First-principles data

## LiNi4ZnGe2 (R-3m)
r2SCAN results
net magnetization: 0.0 μ_B/atom

## Na4Fe7O12 (C2)
r2SCAN results
net magnetization: 0.0 μ_B/atom

## Ra3AgO4 (Pmmm)
r2SCAN results
net magnetization: 0.0 μ_B/atom

## EuIrAs (I41md)
r2SCAN results
net magnetization: 0.0 μ_B/atom

## TlAsO3 (R-3)
r2SCAN results
net magnetization: 0.0 μ_B/atom

## NbGeSb (P4/nmm)
r2SCAN results
net magnetization: 0.0 μ_B/atom

## MgMn3C4 (P-43m)
r2SCAN results
net magnetization: 0.8 μ_B/atom

## B5SeS4 (C2/m)
r2SCAN results
net magnetization: 0.0 μ_B/atom

## NaBrF2 (R-3m)
PBE results
net magnetization: 0.0 μ_B/atom

## ordered CuI0.5Br0.5 (P4/nmm)
r²SCAN+rVV10 results
net magnetization: 0.0 μ_B/atom

## BeAlCrO4 (C2/m)
PBE results
net magnetization: 0.0 μ_B/atom

## Ta3Mn3B2C (P-62m)
PBE results
net magnetization: 0.0 μ_B/atom

## LuVO3 (Pnma)
r²SCAN+rVV10 results
net magnetization: 0.4 μ_B/atom

## Cr3Si-type V3As
r2SCAN results
net magnetization: 0.0 μ_B/atom

## ZrPd3Si3 (Cmcm)
PBE results
net magnetization: 0.0 μ_B/atom

## CoB2O4 (Imm2)
r²SCAN+U results
net magnetization: 0.0 μ_B/atom

## SrPd2Cu2Si4 (P42mc)
r2SCAN results
net magnetization: 0.0 μ_B/atom

## LaLuN2 (R-3m)
HSEsol results
net magnetization: 0.0 μ_B/atom

## TiPtSi (Pnma)
r2SCAN results
net magnetization: 0.0 μ_B/atom

## Ca3Fe4O9 (C2/m)
r²SCAN+U results
net magnetization: 0.0 μ_B/atom

## TaOs6Ir3 (R3m)
r2SCAN results
net magnetization: 0.0 μ_B/atom

## K2FeF6 (C2/m)
r2SCAN results
net magnetization: 0.0 μ_B/atom

## TlScSe2 (R-3m)
HSEsol results
net magnetization: 0.0 μ_B/atom

## MnPuF6 (Fm-3m)
r²SCAN+U results
net magnetization: 1.1 μ_B/atom